When Ir2GaFe3O9 (P6_3/mcm) is calculated with DFT-r2SCAN, the V/N is 10.8 Å^3/atom.
We ran DFT-r2SCAN on the CrLiO3 (10-11) surface (R3c) and found that its surface energy is 0.25 J/m^2.
When the ordered Cs0.75Li0.25Ge (010) surface (Pnma) is calculated with DFT-r2SCAN, the surface energy is 0.30 J/m^2.
We ran DFT-r2SCAN on PtMn (P4/mmm) and found that its density is 14.13 g/cm3, its formation energy with respect to competing phases is -146 meV atom⁻¹, its energy of cohesion is 5.21 eV per atom and its electronic DOS g(E_F) is 0.09 per eV per atom.
When SbSe3 (P21/m) is calculated with r2SCAN+rVV10, the net spin moment is 0.00 μ_B/atom.
We ran DFT-PBEsol on Fe2NbLiP2 (Pmma) and found that its density is 6.04 g/cm3, its formation energy with respect to competing phases is 95 meV atom⁻¹ and its electronic DOS g(E_F) is 0.68 per eV per atom.
When the SnNa2Te2S (100) surface (Cmc2_1) is calculated with r2SCAN+rVV10, the surface energy is 0.17 J/m^2.
When CuRhTa (I4mm) is calculated with DFT-r2SCAN, the density is 13.20 g/cm3, the formation energy with respect to competing phases is 51 meV atom⁻¹, the energy of cohesion is 6.07 eV per atom and the electronic DOS g(E_F) is 0.80 per eV per atom.
We ran r2SCAN+U+rVV10 on VSnO2 (Cmcm) and found that its density is 6.20 g/cm3, its formation energy with respect to competing phases is 99 meV atom⁻¹ and its electronic DOS g(E_F) is 0.11 per eV per atom.
When Tc2ZnSi3 (P4mm) is calculated with DFT-HSE06, the theoretical energy gap is 0.80 eV.
When AlGe12 (P-43m) (no spin) is calculated with DFT-r2SCAN, the density is 5.05 g/cm3, the energy of cohesion is 3.83 eV per atom and the electronic DOS g(E_F) is 0.081 per eV per atom.
We ran DFT-r2SCAN on Fe3Co3Zn2 (Amm2) and found that its largest atomic magnetic moment is 2.95 μB, its magnetisation μ_0M is 1.64 T, its absolute value of the spin polarization at E_F is 35 % and its energetic preference for ferromagnetism over the lowest-lying alternative ordering is 189.6 meV per magnetic atom.
When ordered Cs0.75Rb0.25Au (Im-3m) is calculated with DFT-r2SCAN, the density is 6.95 g/cm3, the formation energy with respect to competing phases is 11 meV atom⁻¹ and the energy of cohesion is 2.40 eV per atom.
When Sc2GeSe5 (P-1) is calculated with DFT-r2SCAN, the theoretical min. direct gap is 1.37 eV.
When RuNaO3 (Pnma) is calculated with DFT-r2SCAN, the net spin moment is 0.00 μ_B/atom.
When La2CoSb4 (P-4m2) (double counting: fixed, kelvin: 600) is calculated with PBEsol+DMFT at 600 K with a fixed double counting, paramagnetic, the DMFT bandgap E_g in the PM phase is 0.0 eV, the m*/m_DFT from DMFT is 1.70, the electronic specific heat coefficient γ per formula unit from dynamical mean-field theory is 28.6 mJ/(mol K²), the largest long-lived local moment along one axis in paramagnetic DMFT is 0.70 μB and the largest instantaneous local magnetic moment along one axis from DMFT is 1.55 μB.